DFT results

We ran HSE06 on Y2O2Te [I4/mmm] and found that its calculated band gap E_g is 1.64 eV. When A15 Mo₃Si(110) surface [Pm3̄n, cubic] is calculated with r2SCAN, the work function Φ is 4.59 eV. We ran r2SCAN on Al12As [R-3m] and found that its magnetic moment per atom is 0.00 Bohr magnetons per atom. We ran r2SCAN on Ni₄GeSi [P6̄2m, hexagonal] and found that its atomic volume is 11.4 A^3/atom. When LuPaAsTe₂ [Cmcm, orthorhombic] is calculated with r2SCAN, the atomic volume is 29.1 A^3/atom. We ran r2SCAN on PdAsS [P2₁3, cubic] and found that its formation enthalpy is -0.41 eV per atom. When Ag11As [C2/m] is calculated with PBEsol, the shear modulus G is 28 GPa and the Young's modulus E is 77 GPa. We ran HSE06+D3 on IrPTe [Pca2₁, orthorhombic] and found that its calculated E_g^dir is 2.11 eV, its calculated density is 10.97 g/cm3 and its energy relative to competing phases is -55 meV atom⁻¹. When PtGeAs(001) surface [Pbca, orthorhombic] (different surface termination) is calculated with r2SCAN+rVV10, the E_surf is 1.25 J m⁻². We ran PBE hop and exchange barriers with kinetic Monte Carlo on the Cu epilayer grown at 0.1 monolayers/s on a +2%-strained Cu(100) substrate held at 325 K and found that its proportion of atoms entering the seed by place exchange is 0.0 %. When ZnAl₃As₃I₂ [C222₁, orthorhombic] is calculated with r2SCAN+rVV10, the formation enthalpy is -0.61 eV per atom. When K2NaAlP2 [Ibam] is calculated with r2SCAN, the formation enthalpy is -0.71 eV per atom. When Cd2ZnTeO6 [P21/c] is calculated with HSE06, the calculated band gap E_g is 2.78 eV. When LiSn2N3 [Cmc21] is calculated with r2SCAN, the formation enthalpy is -0.13 eV per atom. When BaNbF₆ [R3̄m, rhombohedral] is calculated with r2SCAN, the calculated density is 4.70 g/cm3, the energy relative to competing phases is 45 meV atom⁻¹ and the energy of cohesion is 5.37 eV per atom. When orthorhombic Sc₂Mo₃O₁₂ is calculated with r2SCAN, the calculated density is 3.07 g/cm3, the energy relative to competing phases is -66 meV atom⁻¹ and the energy of cohesion is 6.12 eV per atom. When SrBe3O4 [P-62c] is calculated with r2SCAN, the calculated density is 3.65 g/cm3, the energy relative to competing phases is -10 meV atom⁻¹ and the energy of cohesion is 6.06 eV per atom. When CsIn3Br4 [Pmmn] is calculated with r2SCAN+rVV10, the formation enthalpy is -1.04 eV per atom. We ran PBE on cubic Laves phase LaOs₂(110) surface and found that its work function Φ is 3.35 eV. When four-coordinate O with Sn and Nb neighbors in Y₂O₃ (Δμ(O) = −3 eV) is calculated with VASP (PBEsol, Makov-Payne) (remark: Fermi level 2 eV below the conduction edge), the energy of formation is -0.180 eV. When Li₂PbZnO₄ [Pmn2₁, orthorhombic] is calculated with r2SCAN+rVV10, the magnetic moment per atom is 0.00 Bohr magnetons per atom. When the (0001) surface of RuOsIr2 [R3m] is calculated with learned potential, on a structure that it relaxed and DFT didn't, the ΔE_ads of N* (MLFF energy, MLFF-optimised geometry) is 0.39 eV, the ΔE_ads of O* (MLFF energy, MLFF-optimised geometry) is 1.15 eV and the nitrogen adsorption energy minus oxygen adsorption energy with structures relaxed and evaluated by a machine-learning potential is -0.76 eV. We ran HSE06 on CdBrCl [Pna21] and found that its calculated band gap E_g is 3.21 eV. When Y4N2Te3 [C2/m] is calculated with r2SCAN, the magnetic moment per atom is 0.00 Bohr magnetons per atom. We ran HSE06, with the vacuum from r2SCAN on the (211) surface of AcAlO3 [Pm-3m] (against: InP) and found that its ionisation energy calculated with HSE06 is 7.06 eV and its electron affinity (EA) from the HSE06 hybrid functional is 1.48 eV. We ran r2SCAN+rVV10 on LiHf₂Te₃(0001) surface [P6₃/mmc, hexagonal] and found that its work function Φ is 2.68 eV. We ran VASP (PBEsol with hybrid band edges) on SnS, doped with 10^18.2 cm⁻³ Na, grown at 275 °C with anion share 1 (remark: an upper limit) and found that its log10 of the number of compensating elementary charges per cm³ is 12. When ReMn₃Sb₂ [P4̄m2, tetragonal] is calculated with r2SCAN, the magnetic moment per atom is 0.75 Bohr magnetons per atom. When RbMg(CO₃)F [P6̄2m, hexagonal] is calculated with r2SCAN (on a learned potential's structures, which DFT didn't relax again where its forces were small, with any size correction from that potential's own relaxations), the E_m(V_Mg) is 1.86 eV. When Hf₂N₂Te(001) surface [I4/mmm, tetragonal] (different surface termination) is calculated with r2SCAN+rVV10, the E_surf is 1.58 J m⁻². When 4-fold coordinated vacancy with a neighboring Mg atom in HfO₂ at a relative chemical potential Δμ(O) of −2 eV is calculated with our DFT code (r2SCAN, Freysoldt), the trap depth E_t for the first electron is 1.45 eV, the first-electron relaxation energy is 1.10 eV and the effective correlation energy U is 0.503 eV. When BeCN₂ [Pbcm, orthorhombic] is calculated with HSE06, the calculated band gap E_g is 2.56 eV.